{"compound": "Li3ZnNb4O12", "space_group": "P1", "method": "DFT-r2SCAN", "average atomic basin volume of lithium from Bader analysis [Å3]": 3.2, "average atomic basin volume of zinc from Bader analysis [Å3]": 9.2, "average atomic basin volume of niobium from Bader analysis [Å3]": 9.2, "average atomic basin volume of oxygen from Bader analysis [Å3]": 13.3}
{"compound": "SrLaMnN4", "space_group": "P21/m", "method": "r²SCAN shifted to the HSE06 gap", "n(589 nm) at 32° from c": 2.90, "refractive index nb at 589 nm": 3.10, "index of refraction at 589 nm along a principal axis tilted 15° from a": 3.13}